Calculations on MoCl₅(a) → MoCl₄(a) + Cl(a) on the Mo(110) facet with RPBE//rev-vdW-DF2 (remark: the path may rise further; it probably has a faster way to split; only an estimate, as no saddle converged; further bonds break past the saddle; the top lies below the separated reactants or products) yield an activation barrier relative to the adsorbed reactant of -0.07 eV and an energy of the activated complex relative to the reactant in the gas phase of -4.16 eV.
Calculations on Al(CH₃)₂* → Al(CH₃)* + CH₃* on Ni(111) with rev-vdW-DF2 (remark: this method missed its lab check) yield an activation barrier relative to the adsorbed reactant of 0.02 eV.
With optB88-vdW//rev-vdW-DF2, we obtain for the reaction Al(CH3CH(CH2)CH3)3* → Al(CH3CH(CH2)CH3)2* + CH3CH(CH2)CH3* on Al-terminated Al3Ti(110) (remark: the same calculation in rev-vdW-DF2 missed its lab check) an activation barrier relative to the adsorbed reactant of 0.07 eV and an energy of the activated complex relative to the reactant in the gas phase of -1.14 eV.
With r²SCAN+rVV10//rev-vdW-DF2, we obtain for the reaction CH3CH2C* → CH3CHC* + H* on Ni-terminated δ-Ni2Si(100) (axes b < a < c) (remark: the same calculation in rev-vdW-DF2 missed its lab check) an activation barrier relative to the adsorbed reactant of 0.40 eV.
With rev-vdW-DF2, we obtain for CH₂NH₂* dissociation to CH₂* + NH₂* on β-Mo₂N(001) (Mo/N termination) (remark: this method missed its lab check; the program warned about an electronic state) an activation barrier relative to the adsorbed reactant of 1.16 eV.
With r²SCAN+rVV10//rev-vdW-DF2, we obtain for bromine loss from adsorbed MoOBr₃ (MoOBr₃* → MoOBr₂* + Br*) on the Mo/Si-terminated (110) slab of tetragonal MoSi₂ (remark: the same calculation in rev-vdW-DF2 missed its lab check) an activation barrier relative to the adsorbed reactant of 0.17 eV.
With RPBE//rev-vdW-DF2, we obtain for the SiF_ads → F_ads + Si_ads step on the Si-terminated TaSi₂(101̄2) surface (remark: the surface itself rearranges; the barrier may be too low, as DFT didn't follow the whole path; a much lower path may exist) an activation barrier relative to the adsorbed reactant of 1.34 eV.
With optB88-vdW//rev-vdW-DF2, we obtain for OCCHCO* → CHCO* + CO* on Co(0001) (remark: the same calculation in rev-vdW-DF2 missed its lab check) an activation barrier relative to the adsorbed reactant of 0.47 eV.
With r²SCAN+rVV10//rev-vdW-DF2, we obtain for the elementary step *BF → *B + *F on W(110) (remark: the same calculation in rev-vdW-DF2 missed its lab check) an activation barrier relative to the adsorbed reactant of 1.39 eV.
Calculations on IrH(PF₃)₂* → IrH(PF₃)* + PF₃* on Ir(111) with r²SCAN+rVV10//rev-vdW-DF2 (remark: the same calculation in rev-vdW-DF2 missed its lab check; the saddle has no imaginary mode on a rigid slab) yield an activation barrier relative to the adsorbed reactant of 0.34 eV.
Calculations on CH₂C(a) → CHC(a) + H(a) on the Rh(211) facet with RPBE//rev-vdW-DF2 yield an activation barrier relative to the adsorbed reactant of 0.31 eV.
Calculations on the splitting of surface-bound SiCH₃ into surface-bound CH₃ and one silicon adatom on the cobalt/silicon-terminated (100) face of CoSi with r²SCAN+rVV10//rev-vdW-DF2 (remark: the same calculation in rev-vdW-DF2 missed its lab check; the slab's lower magnetic state isn't used) yield an activation barrier relative to the adsorbed reactant of 1.08 eV.
With r²SCAN+rVV10//rev-vdW-DF2, we obtain for CH₂CCH₂(a) → CH₂CCH(a) + H(a) on the Ru(0001) facet (remark: the same calculation in rev-vdW-DF2 missed its lab check) an activation barrier relative to the adsorbed reactant of 0.44 eV and an energy of the activated complex relative to the reactant in the gas phase of -2.45 eV.
Calculations on the reaction SiHN(C(CH3)(NCH3))(CH3)* → Me-amd* + SiH* on Si-terminated NiSi2(111) (Me-amd: N,N'-dimethylacetamidinate) with rev-vdW-DF2 (remark: this method missed its lab check; the barrier may be too low, as DFT didn't follow the whole path) yield an activation barrier relative to the adsorbed reactant of 0.72 eV.
With optB88-vdW//rev-vdW-DF2, we obtain for the reaction RuH2(PF3)2* → RuH(PF3)2* + H* on Al-terminated RuAl(100) (remark: the same calculation in rev-vdW-DF2 missed its lab check) an activation barrier relative to the adsorbed reactant of 1.36 eV.
Calculations on the reaction CoCp(CO)2* → CoCp(CO)* + CO* on Al/Co-terminated CoAl(110) with r²SCAN+rVV10//rev-vdW-DF2 (remark: the same calculation in rev-vdW-DF2 missed its lab check; the program warned about an electronic state; it probably has a faster way to split; the slab's lower magnetic state isn't used) yield an activation barrier relative to the adsorbed reactant of 0.00 eV and an energy of the activated complex relative to the reactant in the gas phase of -3.22 eV.
With optB88-vdW//rev-vdW-DF2, we obtain for the dissociation of adsorbed SiBrCl₂ into adsorbed SiBrCl and Cl on Si/Ti-terminated C54 TiSi₂(131) (a < b < c setting) (remark: the same calculation in rev-vdW-DF2 missed its lab check) an activation barrier relative to the adsorbed reactant of 0.16 eV.
Calculations on the reaction Zr(CH3NCH2)* → Zr* + CH3NCH2* on Si-terminated ZrSi2(021) (axes c < a < b) with rev-vdW-DF2 (remark: this method missed its lab check) yield an activation barrier relative to the adsorbed reactant of 1.11 eV.
With RPBE//rev-vdW-DF2, we obtain for the reaction cyclo[CCHCH2CHCHCHCHCH]* → CHCHCHCHCHCH2CHC* on Al-terminated θ-CuAl2(001) an activation barrier relative to the adsorbed reactant of 1.22 eV.
Calculations on the reaction C2H5* → C2H4* + H* on Al/Sc-terminated Al3Sc(111) with rev-vdW-DF2 (remark: this method missed its lab check) yield an activation barrier relative to the adsorbed reactant of 0.81 eV.
Calculations on cleavage of the bond between Al and the N(CH₃)₂ ligand in Al(N(CH₃)₂)F* yielding AlF* and N(CH₃)₂* on Al-terminated γ-TiAl(110) with r²SCAN+rVV10//rev-vdW-DF2 (remark: the same calculation in rev-vdW-DF2 missed its lab check; the slab's lower magnetic state isn't used) yield an activation barrier relative to the adsorbed reactant of 0.99 eV.
With r²SCAN+rVV10//rev-vdW-DF2, we obtain for the surface reaction SiH₂F* → SiH₂* + F* on the Si-terminated PtSi(011) surface (axes b < a < c) (remark: the same calculation in rev-vdW-DF2 missed its lab check) an activation barrier relative to the adsorbed reactant of 0.63 eV.
With RPBE//rev-vdW-DF2, we obtain for Ti(HCl)(NH₂)Cl* formation from Ti(NH₃)Cl₂* on N/Ti-terminated TiN(100) an activation barrier relative to the adsorbed reactant of 1.61 eV.
With optB88-vdW//rev-vdW-DF2, we obtain for Ir(CH₂CHCH₂)* → Ir* + CH₂CHCH₂* on the Al/Ir-terminated (110) surface of IrAl (remark: the same calculation in rev-vdW-DF2 missed its lab check; DFT didn't follow the whole path) an activation barrier relative to the adsorbed reactant of 1.50 eV.